Computed values

1. isolated neutral Al–As diatomic system, pair energy minus the sum of the isolated-atom energies, lowest state found: scalar-relativistic ωB97M-V (remark: not checked against measurements) interaction energy at a separation of 0.2 Å 8194.3 eV, interaction energy at a separation of 0.25 Å 5139.6 eV, interaction energy at a separation of 0.3 Å 3359.9 eV, interaction energy at a separation of 0.35 Å 2271.6 eV, interaction energy at a separation of 0.4 Å 1591.0 eV, interaction energy at a separation of 0.45 Å 1154.2 eV
2. H-covered Si(001)-2×1, reaction H* + H* → H2(g) (recombinative desorption) with one atom from each of two neighbouring top atoms that aren't dimerised (SiH-H and SiH-H), slab model with a 2.36 nm² lateral cell: HSE06-D3(BJ)//r2SCAN+rVV10 (remark: r2SCAN+rVV10 missed its lab check on barriers; a lower path may exist) activation energy 2.65 eV, activation energy of the reverse reaction starting from the adsorbed products 2.48 eV
3. ligand redistribution MoOF₄(g) + Si₂H₆(g) → MoH(O)F₃(g) + SiH₃SiH₂F(g): r2SCAN-D4//ωB97X-D3(BJ) (remark: not checked against measurements) 298 K reaction enthalpy 13.8 kJ/mol
4. reaction Al(CH3CH(CH2)CH3)3Cl* + Ti(N(CH3)2)2Cl* → Ti(CH3CH(CH2)CH3)(N(CH3)2)2Cl* + Al(CH3CH(CH2)CH3)2Cl* on Al-terminated Al3Ti(110): rev-vdW-DF2 (remark: this method puts whole depositions too far uphill) Δ_rE for separately adsorbed species 0.03 eV
5. wurtzite ZnO, substitutional Ag impurity at the Zn site (AgZn), overall spin moment 2 μB when the defect charge is +1, 1 μB when it is 0: HSE06 + one-dimensional multiphonon theory (remark: such values missed their lab check badly, and real capture can be far faster) direct nonradiative multiphonon hole capture cross section at T = 300 K, initial charge state 0 5.6e-15 cm², direct nonradiative multiphonon hole capture cross section at T = 150 K, initial charge state 0 7.5e-15 cm², direct nonradiative multiphonon hole capture cross section at T = 450 K, initial charge state 0 4.7e-15 cm², hole capture coefficient C_p at 300 K by direct multiphonon capture, initial charge state 0 5e-08 cm³/s, activation energy of the hole capture cross section near 300 K for charge state 0 -0.01 eV
6. reaction CH₃NH* → CH₃N* + H* on Ru/Si-terminated CsCl-type RuSi(110): harmonic transition-state theory on rev-vdW-DF2 (remark: this method missed its lab check on barriers) decadic logarithm of the forward rate coefficient in s⁻¹ at 200 °C 4.9, decadic logarithm of the forward rate coefficient in s⁻¹ at 300 °C 6.3, decadic logarithm of the forward rate coefficient in s⁻¹ at 400 °C 7.3, log10 of the reverse rate coefficient in s⁻¹ per surface site at 300 °C, for unit coverages of the reacting species 3.3
7. a random bcc Mo0.917Nb0.083 alloy: r2SCAN mean Bader charge on molybdenum atoms -0.06 e, mean Bader charge on niobium atoms 0.66 e
8. gaseous W(CO)5(CNMe), name: pentacarbonyl(methyl isocyanide)tungsten: ωB97M-V without VV10//ωB97X-D3(BJ) (remark: not checked against measurements) mean static electronic polarisability 25.4 Å^3
9. free-standing (101)-oriented anatase TiO₂ film (I41/amd, 4 cation layers thick), 2 adsorbed NH₃ per face in a 2×1 cell (39 Å²): r2SCAN+rVV10 (remark: not checked against measurements) average bond length in cation layer 1 from the surface (averaged over both surfaces) 1.943 Å, average bond length in cation layer 2 from the surface (averaged over both surfaces) 1.944 Å
10. a-Si₃N₄ with an areal density of 4.3 per nm² for NH₂ and 4.3 per nm² for NH, reaction B2H6 → B2H6* (in which its B-H bond parts), 1.16 nm² of surface per supercell: r2SCAN+rVV10 (remark: one patch of a glass that a learned potential made; the slab has a lower form) Bader charge on the reacting N atom in the transition state -1.48 e, Bader charge on the reacting B atom in the transition state 1.90 e, Bader charge on the reacting H atom in the transition state -0.61 e
11. In-Zn-O in the amorphous phase (In:Zn at. ratio 1:2), O atom (bonded to 2 In and 2 Zn; 3.90 Å from the defect) at interstitial H (charge +1; as a hydroxyl; nearest metals Zn at 2.4 Å, Zn at 2.6 Å, Zn at 2.6 Å, Zn at 2.6 Å and Zn at 2.7 Å): r2SCAN (remark: such values missed their lab check; a learned potential made the glass; the structure isn't a minimum in HSE06) ¹⁷O quadrupole coupling constant (C_Q) 2.11 MHz, quadrupole asymmetry parameter η 0.38
12. hydroxylated MgO(111) substrate with 13.1 × 10¹⁴ bridging OH groups/cm², surface O atom (bonded to 3 Mg, and to Hf of the adsorbate; 0.1 Å above the adsorbate-free surface's top heavy atom) beside the adsorbed product of the step O-H* + Hf(NMe2)4 → O-Hf(NMe2)3* + HNMe2, θ = 1.09 nm⁻²: PBEsol ΔSCF on r2SCAN+rVV10 geometries (remark: its lab check passed, but had no case like this; the product may have lower forms) O 1s XPS binding energy referred to the vacuum level of the surface before adsorption and calibrated to a single measured peak 532.04 eV, binding energy offset of the oxygen 1s photoemission peak from the substrate's own peak -0.32 eV